Calculated properties

Q: What does DFT (r2SCAN) give for oxygen vacancy (V_O) close to the interface between amorphous La2O3 and amorphous HfO2 (a-HfO2 side, 5.4 Å from interface 1, site with 3 Hf nearest neighbors) (remark: one site in one model; a metastable level in HSE06; the glass itself may hold the carrier; not converged with the cell's size; the same calculation in HSE06 missed its lab check)?
A: The transition level above valence band of amorphous La2O3 (+1/0) is 2.93 eV.

Task: estimate the DFT (r2SCAN) result for interstitial O atom in the vicinity of the a-La2O3/a-SiO2 interface (host: amorphous La2O3, depth from interface 1: 4.4 Å, coordination at charge +2: 2 La + 1 Si, at charge -2: 2 La + 1 Si) (remark: one site in one model; a metastable level in HSE06; includes a wider rearrangement of the stack; the defect moves or rebonds away from this site; its depth differs with its charge; the same calculation in HSE06 missed its lab check).
Answer: transition level above valence band of amorphous La2O3 (-1/-2) 0.39 eV